DFT results

According to WC, Al2GaScO6 (R3) (remark: doubtful: it includes the strain energy of another functional's geometry) has an energy of formation of -2.9 eV per atom.
According to r2SCAN, a neutral missing F atom (v_F) in potassium hexafluorotitanate (P-3m1) (supercell size: 27 atoms) has a net spin moment of the cell of 1 μB and a largest spin moment on one atom of 0.383 μB.
According to vdW-DF2, a Si substitutional on P (Si_P) in antimony phosphate (P21/m) (1-in-4 replacement) (remark: doubtful: the moment doesn't fit the electron count, so bands are partly filled on this k-mesh) has a net spin moment of the cell of 0.630 μB and a largest spin moment on one atom of 0.129 μB.
At the r2SCAN level, a 2D form of Mo2S3Se shows an electron affinity of 4.3 eV.
According to PBEsol, the (010) Si2P2S surface (Cmc21) (6.3 Å thick layer) has a mean distance to the nearest neighbour of 2.208 Å, a distance between the film's outermost nuclei of 4.093 Å and a shortest distance between two atoms of 2.158 Å.
At the HSE06 level, a 2D form of boron nitride (P-6m2) (4 ML) (remark: doubtful) shows an electron affinity of 1.0 eV. As measured, BN (cubic, F-43m) has an electron affinity of -0.3 eV.
At the PBEsol level, the (001) Sn2Ni3Cu surface (Immm) (12.8 Å thick layer) shows a work function of 4.4 eV.
At the r2SCAN+rVV10 level, a Bi substitutional on Se (Bi_Se) (next to 2 Mo and 1 W) in MoWSe4 (Pmmn) (x_Bi = 6.25%) shows a net spin moment of the cell of 0.997 μB and a largest spin moment on one atom of 0.184 μB.
At the LDA level, an As substitutional on Se (As_Se) (next to 3 Ta) in MoTaSe4 (P-6m2) (1-in-16 replacement) (remark: doubtful: it includes the strain energy of another functional's geometry) shows a substitution energy of 1.7 eV.
According to PBE, the (110) MnNbN surface (I41md) (7.4 Å thick layer) has a work function of 3.5 eV.
According to PBE0@PBE, the (100) surface of ZrO2 (P42/nmc) (14.3 Å film) has an electron affinity of 1.2 eV. Experimentally, ZrO2 (phase not stated) has an electron affinity of 2.07 eV.
At the PBE level, PtPdGeSi (Pm) shows a density of states within about 0.4 eV of the Fermi level of 0.261 states/eV per atom.